Crystal, Symmetry, System, Functional, Remark, E_vac − EF [eV]
(100)-oriented CaCo₂As₂ surface, #129, 4.0 Å film, DFT-PBEsol, -, 3.78
MoTe₂, -, "Nb at the Mo position (Nb_Mo) in a sheet, 1 in 12", DFT (LDA), -, 5.28
ScNbGe, -, "(001)-oriented film, about 7 Å thick (on the ordered crystal's own axes), with La for the outermost Sc", BEEF-vdW, -, 2.94
(110)-oriented Ta₂VFe surface, #225, 8.7 Å film, DFT-PBEsol, -, 4.69
(001)-oriented CoNi₄ surface, #87, 5.2 Å film, mBEEF, -, 4.78
(001)-oriented RuPt₂ surface, #139, 5.8 Å film, DFT-PBEsol, -, 5.55
(110)-oriented RhNi₃Al₄ surface, #123, 4.1 Å film, HSEsol, -, 4.84
YbFe2Ge2, I4/mmm, "(100) surface, 7.7 Å film", DFT-HSE06, doubtful, 3.93
(11-20)-oriented Mo₂CoNiSi₂ surface, #160, 7.7 Å film, DFT-r2SCAN, -, 4.67
In2AlPAs2, P-3m1, "(10-10) surface, 13.4 Å film", r2SCAN+SOC, -, 4.63
Ge2Si3C5, Imm2, "sheet, 2 layers", DFT-r2SCAN, doubtful, 4.63
Ca4AuSnN2, Amm2, "(010) surface, 3.5 Å film", r2SCAN+SOC, "doubtful: the cells may differ in a second way, such as a distortion that only some of them made, so their differences needn't come from the stated change", 2.66
(10-11)-oriented V₄Cr surface, #166, 6.9 Å film, HSEsol, -, 3.71
CaAu3Sn3, P21/m, "(010) surface, 9.4 Å film", DFT-PBEsol, -, 4.02
WRhPt, I4mm, "(110) surface, 3.9 Å film", DFT-PBEsol, -, 5.04
(100)-oriented TiSiNbGe₃ surface, #5, 4.3 Å film, DFT-HSE06, doubtful, 4.41
CaAs2, Pnma, "(001) surface, 15.5 Å film", HISS, -, 3.46
(11-20)-oriented In₄GaTe₃Se₂ surface, #166, 8.4 Å film, SG4, -, 4.27
(11-20)-oriented MgLaAu₂Zn₂ surface, #164, 6.7 Å film, DFT-PBEsol, -, 3.98
(010)-oriented PtPd₅ surface, #12, 12.4 Å film, DFT-PBEsol, -, 5.01
(110)-oriented NbFe₂In surface, #225, 6.4 Å film, DFT-r2SCAN, -, 4.64
(110)-oriented HfZr₂CN₂ surface, #139, 11.4 Å film, MS0, -, 2.37
Au6Zn8Ga, R-3, "(0001) surface, 10.7 Å film", DFT (LDA), -, 4.60
Mg5PdAg4, P4/mmm, "(101) surface, 12.7 Å film", r2SCAN+SOC, -, 3.70
ZrNbRuC, P-6m2, "(11-20) surface, 7.8 Å film", EV93, -, 3.04
Au3Ag5, I-4m2, "(100) surface, 4.1 Å film", DFT-HSE06, -, 4.58
(010)-oriented TiAu₉ surface, #12, 4.0 Å film, DFT-r2SCAN, -, 4.86
BaPdGa, P213, "(001) surface, 10.2 Å film", DFT (LDA), -, 2.47
ScBiSe, P4/nmm, "(110) surface, 10.8 Å film", r2SCAN+SOC, -, 3.59
(10-10)-oriented Sc₂ZnAl₃ surface, #194, 9.2 Å film, r2SCAN+rVV10, -, 3.70
Nb4BSi, P4/mcc, "(101) surface, 5.7 Å film", DFT-r2SCAN, -, 3.58
(001)-oriented Ti₂Sn surface, #62, 12.8 Å film, DFT-PBEsol, -, 3.47